First-principles data

| Compound | Case | Method | Remark | Initial-state In 1s core-level shift (CLS) from the mean In binding energy in the defect-free film [eV] | In 1s binding energy shift in the initial-state approximation, relative to the same atom without the defect [eV] |
|---|---|---|---|---|---|
| low-density a-InGaZnO$_{4}$ (ρ = 5.24 g/cm³) | In atom (bonded to 6 O and 1 H; to 5 O without the defect; 2.39 Å from the defect) at an O vacancy holding one H (charge -1; as H on metal; the missing O was bonded to 2 In and 1 Zn; nearest metals In at 1.6 Å, In at 1.8 Å, Zn at 2.2 Å, Zn at 2.6 Å and In at 3.4 Å) | DFT (r2SCAN) | not checked against measurements; a learned potential made the glass; metals trap two of the electrons, and in HSE06 such forms are almost never as stable as charge +1; without the cell's charged background, about 0.2 eV higher per unit of positive charge; with the core hole its sign may differ | 0.26 | 0.11 |